Q: What does a mean-field microkinetic model on r2SCAN+rVV10//rev-vdW-DF2 (worse than guessing on published processes) give for thermal ALD of Ru on Ru(0001) from Ru(cymene)(chd), then HI, then H2 (doses: 10 Pa for 2 s then 100 Pa for 10 s then 100 Pa for 10 s, with 5 s purges, chd: 1,3-cyclohexadiene, cymene: p-cymene) (remark: this model missed its lab check; the model has no sink for the precursor's carbon, so any that stays limits growth; self-limited growth, with solid C favoured)?
A: The net GPC (Ru, 400 °C) is 0.77 atoms/nm².